{"compound": "Li2IrTeSe5", "space_group": "P21/m", "method": "r²SCAN", "calculated band gap [eV]": 1.05}
{"compound": "K3Ta2TcO8F", "space_group": "Cmcm", "method": "HSE", "calculated band gap [eV]": 2.53}
{"compound": "Rb7Li5Cd3Mn2Fe2Se14", "space_group": "F222", "method": "HSE", "calculated band gap [eV]": 2.30}
{"compound": "Mg2AsN3", "space_group": "Cmc21", "method": "r²SCAN", "calculated band gap [eV]": 3.26}